Calculated properties

[DFT (LDA)] Al5W (P6_322), (10-10) surface, 4.2-Å-thick slab: ⟨d_NN⟩ = 2.605 Å, film thickness measured between the outermost atomic centers = 3.051 Å, shortest interatomic contact = 2.569 Å
[DFT-PBEsol] Mo3W2 (C2/m), (100) surface, 12.8-Å-thick slab: ⟨d_NN⟩ = 2.616 Å, film thickness measured between the outermost atomic centers = 11.19 Å, shortest interatomic contact = 2.514 Å
[DFT-PBEsol] LaLu (P-6m2), (11-20) surface, 5.3-Å-thick slab: ⟨d_NN⟩ = 3.330 Å, film thickness measured between the outermost atomic centers = 3.654 Å, shortest interatomic contact = 3.257 Å
[DFT-PBE] Al2SeS (Pmn2_1), (100) surface, 5.6-Å-thick slab: ⟨d_NN⟩ = 2.277 Å, film thickness measured between the outermost atomic centers = 4.362 Å, shortest interatomic contact = 2.170 Å
[PBE+D3(BJ)] As2Sb2SeTe5 (Pm), sheet, 2 layers: ⟨d_NN⟩ = 2.849 Å, thickness d from the bottommost to the topmost atom = 16.91 Å, average interlayer spacing = 9.728 Å
[DFT-PBE] Ge2Sb2Te5 (Cm), (010) surface, 6.1 Å film: ⟨d_NN⟩ = 2.767 Å, film thickness measured between the outermost atomic centers = 3.602 Å, shortest interatomic contact = 2.713 Å
[DFT-PBE] CsI, (110) film, about 11 Å thick, with Rb for the outermost Cs: ⟨d_NN⟩ = 3.700 Å, thickness d from the bottommost to the topmost atom = 8.061 Å, distance from a substituted site to the nearest host atom in the film = 3.625 Å
[DFT-PBE] CePtSi2 (Cmcm), (001) surface, 8.5 Å film: ⟨d_NN⟩ = 2.569 Å, film thickness measured between the outermost atomic centers = 6.601 Å, shortest interatomic contact = 2.349 Å
[DFT (LDA)] NiAs-type CuSn, (10-10) surface, 7.1-Å-thick slab: ⟨d_NN⟩ = 2.510 Å, film thickness measured between the outermost atomic centers = 5.330 Å, shortest interatomic contact = 2.447 Å
[DFT-PBE] HfSiO4 (Cmmm), (010) surface, 9.8 Å film: ⟨d_NN⟩ = 1.870 Å, film thickness measured between the outermost atomic centers = 8.965 Å, shortest interatomic contact = 1.736 Å
[DFT-PBE] W2NbHfC3 (R3m), (11-20) surface, 4.7-Å-thick slab: ⟨d_NN⟩ = 2.081 Å, film thickness measured between the outermost atomic centers = 3.205 Å, shortest interatomic contact = 1.999 Å
[DFT-PBEsol] NiPtGeSi (Pmc2_1), (010) surface, 5.9-Å-thick slab: ⟨d_NN⟩ = 2.324 Å, film thickness measured between the outermost atomic centers = 4.367 Å, shortest interatomic contact = 2.288 Å
[DFT-r2SCAN] SnAg2BaS4 (I222), (010) surface, 3.6-Å-thick slab: ⟨d_NN⟩ = 2.481 Å, film thickness measured between the outermost atomic centers = 2.497 Å, shortest interatomic contact = 2.375 Å
[DFT-r2SCAN] GaAlSc4N6 (C2/m), (010) surface, 4.6-Å-thick slab: ⟨d_NN⟩ = 2.095 Å, film thickness measured between the outermost atomic centers = 2.893 Å, shortest interatomic contact = 2.065 Å
[DFT (LDA)] GaMn, (110) thin film, approx. thickness: 9 Å, orientation: {100} (parent cubic basis), substitution: Al for outermost Ga: ⟨d_NN⟩ = 2.525 Å, thickness d from the bottommost to the topmost atom = 7.720 Å, distance from a substituted site to the nearest host atom in the film = 2.570 Å
[DFT-r2SCAN] Nb2TiN3 (Cmcm), (010) surface, 22.9-Å-thick slab: ⟨d_NN⟩ = 2.157 Å, film thickness measured between the outermost atomic centers = 21.69 Å, shortest interatomic contact = 2.093 Å